Computed values

formula & method & remark & adatom jump rate per path on the terrace at 25 °C [s⁻¹] & adatom jump rate per path on the terrace at 100 °C [s⁻¹] \\
\hline
a single Sb adatom at a B step (with a triangular microfacet) of Pd(111) & transition-state theory on PBEsol & the same calculation in r2SCAN+rVV10 missed its lab check on barriers; the program warned about an electronic state & 1.4e+10 & 3.9e+10 \\